Within r2SCAN, Cl_S in rhombohedral Sc2BiS (R-3m) (substituted fraction x = 1/7) is found to have an a of 3.930 Å, a c lattice constant of 19.89 Å, a mean distance between the dopant and its 6 nearest neighbours of 2.888 Å and a lattice volume change on a per-atom basis of 1.007 %. Ni_Zn (site 1 of 3) in tetragonal EuZn11 (I4_1/amd) (substituted fraction x = 1/22) was studied in PBEsol, where its a equals 10.41 Å, its c lattice constant equals 6.671 Å, its mean distance between the dopant and its 12 nearest neighbours equals 2.742 Å and its lattice volume change on a per-atom basis equals -1.444 %. Within r2SCAN, Sn_Hf in baddeleyite-type hafnium oxide (substituted fraction x = 1/8) is found to have an a of 5.118 Å, a length of lattice vector b of 5.157 Å, a c lattice constant of 5.323 Å, a mean distance between the dopant and its 7 nearest neighbours of 2.151 Å and a lattice volume change on a per-atom basis of 0.290 %. Within r2SCAN, Zn_Fe in langasite-type Sr3Fe3Si2SbO14 (substituted fraction x = 1/6) (remark: not the ground state) is found to have an a of 8.255 Å, a c lattice constant of 5.156 Å, a mean distance between the dopant and its 4 nearest neighbours of 1.948 Å and a lattice volume change on a per-atom basis of -1.184 %. monoclinic Y3Sc2InN6 (C2/m) was studied in r2SCAN, where its a equals 10.57 Å, its length of lattice vector b equals 4.762 Å and its c lattice constant equals 6.682 Å. In_Ga in tetragonal Ga2Al (P4/mmm) (substituted fraction x = 1/36) was studied in r2SCAN, where its a equals 2.895 Å, its c lattice constant equals 6.381 Å, its mean distance between the dopant and its 9 nearest neighbours equals 2.937 Å and its lattice volume change on a per-atom basis equals 0.799 %. Within PBEsol, Cr substituting for Mn in MnFe2Si (Fm-3m) (1 in 8) is found to have an a of 5.520 Å, a mean distance between the dopant and its 8 nearest neighbours of 2.371 Å and a lattice volume change on a per-atom basis of 0.036 %. Within r2SCAN, I_S (next to 2 Mo and 1 Ta) in a sheet of TaMoS2Se2 (substituted fraction x = 1/12) is found to have an a of 3.356 Å, a length of lattice vector b of 5.811 Å, a thickness between the outermost atoms of 3.723 Å, a mean distance between the dopant and its 3 nearest neighbours of 2.827 Å and a ΔA_atom/A_atom of 0.684 %. Within r2SCAN, C_N in rhombohedral Y2InN (R-3m) (substituted fraction x = 1/7) is found to have an a of 3.545 Å, a c lattice constant of 23.54 Å, a mean distance between the dopant and its 6 nearest neighbours of 2.462 Å and a lattice volume change on a per-atom basis of 0.991 %. Within r2SCAN+rVV10, NbW2S4Te2 (P1) is found to have an a of 3.360 Å, a length of lattice vector b of 7.528 Å and a c lattice constant of 8.263 Å. Ta_W in monoclinic HfWO5 (Cc) (substituted fraction x = 1/4) was studied in r2SCAN, where its a equals 13.01 Å, its length of lattice vector b equals 4.902 Å, its c lattice constant equals 5.594 Å, its mean distance between the dopant and its 6 nearest neighbours equals 2.015 Å and its lattice volume change on a per-atom basis equals 0.011 %. Mn_Ta in tetragonal tantalum phosphide (I4_1md) (x_Mn = 10%) was studied in r2SCAN, where its a equals 3.317 Å, its c lattice constant equals 11.38 Å, its mean distance between the dopant and its 6 nearest neighbours equals 2.511 Å and its lattice volume change on a per-atom basis equals -0.579 %. Within PBEsol, monoclinic Cs2GeSeTe (P2_1/m) is found to have an a of 9.485 Å, a length of lattice vector b of 4.390 Å, a c lattice constant of 10.22 Å, a D_calc of 4.325 g/cm³, an average nearest-neighbor distance of 2.933 Å and a ∠(a, c) of the conventional cell of 100.3 °. rhombohedral SrIr2CuGa4 (R-3m) was studied in r2SCAN, where its a equals 4.238 Å, its c lattice constant equals 27.68 Å, its D_calc equals 9.422 g/cm³, its average nearest-neighbor distance equals 2.625 Å and its shortest interatomic distance d_min equals 2.534 Å. Within PBEsol, Pb substituting for Bi in UBi2O6 (P-3m1) (1 in 8) is found to have an a of 3.849 Å, a c lattice constant of 9.645 Å, a mean distance between the dopant and its 7 nearest neighbours of 2.423 Å and a lattice volume change on a per-atom basis of 0.065 %. Within r2SCAN, monoclinic MoNbAs3 (C2/m) is found to have an a of 13.95 Å, a length of lattice vector b of 3.305 Å and a c lattice constant of 10.05 Å.